| Formula | Case | Method | Remark | Result |
|---|---|---|---|---|
| amorphous HfO2 with 6.7 OH per nm² | reaction O-[C2H6ClSi]* + HfCl4 → O-HfCl3* + [C2H6ClSi]Cl at a full inhibitor layer of dichlorodimethylsilane (bound by SiMe2Cl2 + H* → SiC2H6Cl* + HCl; 3.3 per nm²), 1.19 nm² cell, gas at 10 Pa | transition-state theory on r2SCAN+rVV10 | not checked against measurements; from a constrained structure, not a true saddle; one patch of a glass that a learned potential made; with estimated vibrations | lg(r_net / s⁻¹) per site, competing pathways excluded, T = 150 °C -21.3; lg(r_net / s⁻¹) per site, competing pathways excluded, T = 250 °C -17.5; lg(r_net / s⁻¹) per site, competing pathways excluded, T = 350 °C -14.8 |
| bare W(110) | reaction [C2H3O2]* + MoO2(acac)2 → acac* + [C2H3O2]MoO2(acac)* (MoO2(acac)2 = bis(acetylacetonato)dioxomolybdenum) at a full inhibitor layer of acetic acid (bound by AcOH → C2H3O2* + ½ H2; 7.4 per nm²), 1.48 nm² cell, gas at 10 Pa | transition-state theory on r2SCAN+rVV10 | not checked against measurements; a surface atom is drawn up, over an unknown barrier; from a constrained structure, not a true saddle; the final products' energy is unknown; with estimated vibrations | lg(r_net / s⁻¹) per site, competing pathways excluded, T = 150 °C -78.3; lg(r_net / s⁻¹) per site, competing pathways excluded, T = 250 °C -64.5; lg(r_net / s⁻¹) per site, competing pathways excluded, T = 350 °C -55.1 |
| bare Ru(0001) surface | reaction [C5H7O2]* + HfCp2Me2 → Me* + [C5H7O2]Hf(C5H5)2Me* (HfCp2Me2 = bis(cyclopentadienyl)dimethylhafnium) at a full inhibitor layer of acetylacetone (enol) (bound by Hacac → C5H7O2* + ½ H2; 2.5 per nm²), less one molecule per cell,, 1.57 nm² slab cell, gas phase at 10 Pa | transition-state theory on optB88-vdW//r2SCAN+rVV10 | not checked against measurements; from a constrained structure, not a true saddle; the product can fall back, so it assumes a further step that takes 1 s; with estimated vibrations | lg(r_net / s⁻¹) per site, competing pathways excluded, T = 150 °C 3.1; lg(r_net / s⁻¹) per site, competing pathways excluded, T = 250 °C 1.3; lg(r_net / s⁻¹) per site, competing pathways excluded, T = 350 °C -1.1 |
| pristine (100) surface of TiN | reaction Mo(cht)(CO)3 → Mo(cht)(CO)2* + CO* (and then CO leaves to the gas; Mo(cht)(CO)3 = tricarbonyl(cycloheptatriene)molybdenum) at a full inhibitor layer of acetylacetone (enol) (bound by Hacac → C5H7O2* + ½ H2; 3.4 per nm²), less one molecule per cell,, 1.78 nm² slab cell, gas phase at 10 Pa | transition-state theory on rev-vdW-DF2//r2SCAN+rVV10 | not checked against measurements; a spectator ligand has slipped on or left its metal; with estimated vibrations | lg(r_net / s⁻¹) per site, competing pathways excluded, T = 150 °C -15.3; lg(r_net / s⁻¹) per site, competing pathways excluded, T = 250 °C -12.8; lg(r_net / s⁻¹) per site, competing pathways excluded, T = 350 °C -11.2 |
| a-SiO₂ (4.1 OH/nm²) | reaction O-[C3H9Si]* + Ta(NtBu)(NMe2)3 → O-Ta(NtBu)(NMe2)2* + [C3H9Si]NMe2 (Ta(NtBu)(NMe2)3 = (tert-butylimido)tris(dimethylamido)tantalum) at a full inhibitor layer of (dimethylamino)trimethylsilane (bound by SiMe3(NMe2) + H* → SiC3H9* + C2H7N; 2.8 per nm²), less one molecule per cell,, 1.45 nm² slab cell, gas phase at 10 Pa | transition-state theory on rev-vdW-DF2//r2SCAN+rVV10 | not checked against measurements; from a constrained structure, not a true saddle; one patch of a glass that a learned potential made; the slab has a lower form; the true top may be higher; with estimated vibrations | lg(r_net / s⁻¹) per site, competing pathways excluded, T = 150 °C -18.0; lg(r_net / s⁻¹) per site, competing pathways excluded, T = 250 °C -15.3; lg(r_net / s⁻¹) per site, competing pathways excluded, T = 350 °C -13.4 |
| bare Cu(111) surface | reaction Ru(PhEt)(Et-chd) → Ru(PhEt)* + Et-chd* (Ru(PhEt)(Et-chd) = (1-ethyl-1,4-cyclohexadiene)(ethylbenzene)ruthenium), 1.48 nm² slab cell, gas phase at 10 Pa | transition-state theory on r2SCAN+rVV10 | this method missed its lab check on sticking probabilities; a by-product's leaving isn't counted; a higher saddle may lie on the way; its electronic state is in doubt; the path was followed in a higher electronic state; the product can fall back, so it assumes a further step that takes 1 s; the saddle covers only part of the step; the saddle may be that of another motion | lg(r_net / s⁻¹) per site, competing pathways excluded, T = 150 °C 2.7; lg(r_net / s⁻¹) per site, competing pathways excluded, T = 250 °C 3.2; lg(r_net / s⁻¹) per site, competing pathways excluded, T = 350 °C 2.7; lg(r_net / s⁻¹) per site, competing pathways excluded, T = 450 °C 1.1 |
| bare Mo(110) surface | reaction C11H19O2* + H2 → Hthd + H* at a full inhibitor layer of 2,2,6,6-tetramethyl-3,5-heptanedione (enol) (bound by Hthd → C11H19O2* + ½ H2; 1.3 per nm²), 1.54 nm² slab cell, gas phase at 10 Pa | transition-state theory on optB88-vdW//r2SCAN+rVV10 | r2SCAN+rVV10 missed its lab check on layers' densities and losses; a bond of the adsorbed molecule is much longer than in the gas; a higher saddle may lie on the way | lg(r_net / s⁻¹) per site, competing pathways excluded, T = 150 °C -26.9; lg(r_net / s⁻¹) per site, competing pathways excluded, T = 250 °C -19.9; lg(r_net / s⁻¹) per site, competing pathways excluded, T = 350 °C -15.2; lg(r_net / s⁻¹) per site, competing pathways excluded, T = 450 °C -11.8 |